Computed values

ordered Mo0.5W0.5O3 (P4mm, tetragonal), [110] axis strained by -2.4%, remaining dimensions unchanged
functional: HSE06@PBE
calculated smallest direct gap: 1.455 eV